{"compound": "ZrC", "system": "(001) film, ~9 Å thick", "method": "MS2", "average DOS within approximately ±0.2 eV of the Fermi level [states/eV per atom]": 0.137}
{"compound": "δ-TiH2(111) surface", "system": "thickness t = 12.8 Å", "method": "DFT-PBEsol", "average DOS within approximately ±0.2 eV of the Fermi level [states/eV per atom]": 0.724}
{"compound": "Co2Fe", "system": "(0001) film, around 12 Å thick, {111} surface in the parent cubic setting, substitutional Pt on the outermost Co sites", "method": "PW91", "average DOS within approximately ±0.2 eV of the Fermi level [states/eV per atom]": 0.716, "spin polarization around the Fermi energy [%]": -54.20, "largest single-site spin moment (m_max) [μ_B]": 2.706}
{"compound": "cubic CoFeBeSi(110) surface", "space_group": "#216", "system": "thickness t = 9.4 Å", "method": "DFT (LDA)", "remark": "doubtful", "average DOS within approximately ±0.2 eV of the Fermi level [states/eV per atom]": 0.798}
{"compound": "CsCl-type RuHf(110) surface", "system": "thickness t = 6.8 Å", "method": "DFT (LDA)", "average DOS within approximately ±0.2 eV of the Fermi level [states/eV per atom]": 0.649}
{"compound": "Hf3Sc", "system": "(0001) film, thickness ≈ 10 Å, Zr substituted for the outermost Hf", "method": "DFT-PBE", "average DOS within approximately ±0.2 eV of the Fermi level [states/eV per atom]": 1.272}
{"compound": "HfWO4", "space_group": "Cmmm", "method": "DFT-PBEsol", "average DOS within approximately ±0.2 eV of the Fermi level [states/eV per atom]": 0.704, "G_VRH [GPa]": 80.28, "Hill-averaged Young's modulus [GPa]": 217.7, "Poisson's ratio (Hill)": 0.356, "longitudinal sound velocity vl (polycrystalline) [km/s]": 6.001, "transverse wave speed cT in a polycrystalline solid [km/s]": 2.840}
{"compound": "trigonal Nb2TiCN2", "space_group": "#164", "method": "DFT (LDA)", "average DOS within approximately ±0.2 eV of the Fermi level [states/eV per atom]": 0.431}
{"compound": "orthorhombic MoPAs(010) surface", "space_group": "#36", "system": "thickness t = 17.3 Å", "method": "DFT-PBEsol", "average DOS within approximately ±0.2 eV of the Fermi level [states/eV per atom]": 0.311}
{"compound": "orthorhombic TiZrHfN3(010) surface", "space_group": "#44", "system": "thickness t = 4.5 Å", "method": "DFT-r2SCAN", "remark": "doubtful", "average DOS within approximately ±0.2 eV of the Fermi level [states/eV per atom]": 0.494}
{"compound": "hexagonal close-packed Zn(0001) surface", "system": "thickness t = 9.8 Å", "method": "WC", "average DOS within approximately ±0.2 eV of the Fermi level [states/eV per atom]": 0.211}
{"compound": "TaAs", "system": "(100) film, about 9 Å thick, with P for the outermost As", "method": "SCAN", "average DOS within approximately ±0.2 eV of the Fermi level [states/eV per atom]": 0.536}
{"compound": "hcp Cd(10-10) surface", "system": "thickness t = 7.6 Å", "method": "DFT-PBEsol", "remark": "doubtful", "average DOS within approximately ±0.2 eV of the Fermi level [states/eV per atom]": 0.411}
{"compound": "PdSn", "space_group": "Pnma", "system": "(001) surface, 6.3 Å film", "method": "r²SCAN+SOC", "average DOS within approximately ±0.2 eV of the Fermi level [states/eV per atom]": 0.497}
{"compound": "hexagonal CoTiSi", "space_group": "#189", "method": "DFT-r2SCAN", "average DOS within approximately ±0.2 eV of the Fermi level [states/eV per atom]": 0.677}
{"compound": "orthorhombic Nb2AsP(100) surface", "space_group": "#44", "system": "thickness t = 10.2 Å", "method": "WC", "average DOS within approximately ±0.2 eV of the Fermi level [states/eV per atom]": 0.606}
{"compound": "monoclinic Rh3Te4", "space_group": "#12", "method": "DFT-PBEsol", "average DOS within approximately ±0.2 eV of the Fermi level [states/eV per atom]": 0.585}
{"compound": "SrHf5", "space_group": "P2/m", "method": "DFT-PBEsol", "average DOS within approximately ±0.2 eV of the Fermi level [states/eV per atom]": 1.243}
{"compound": "monoclinic MoTaO4", "space_group": "#6", "system": "sheet, N = 2 layers", "method": "DFT-PBE", "average DOS within approximately ±0.2 eV of the Fermi level [states/eV per atom]": 0.312}
{"compound": "trigonal TiZr(10-10) surface", "space_group": "#164", "system": "thickness t = 10.5 Å", "method": "optB86b-vdW", "average DOS within approximately ±0.2 eV of the Fermi level [states/eV per atom]": 1.506}
{"compound": "hexagonal InP", "space_group": "#194", "method": "DFT (LDA)", "average DOS within approximately ±0.2 eV of the Fermi level [states/eV per atom]": 0.385, "avg. Fermi velocity vF [10⁵ m/s]": 6.809}
{"compound": "orthorhombic VTa(100) surface", "space_group": "#65", "system": "thickness t = 9.7 Å", "method": "DFT-PBEsol", "average DOS within approximately ±0.2 eV of the Fermi level [states/eV per atom]": 1.078}
{"compound": "AlZr", "space_group": "P-6m2", "method": "vdW-DF", "average DOS within approximately ±0.2 eV of the Fermi level [states/eV per atom]": 1.133, "avg. Fermi velocity vF [10⁵ m/s]": 3.500}
{"compound": "orthorhombic GaNi2As", "space_group": "#31", "method": "DFT-PBEsol", "average DOS within approximately ±0.2 eV of the Fermi level [states/eV per atom]": 0.359}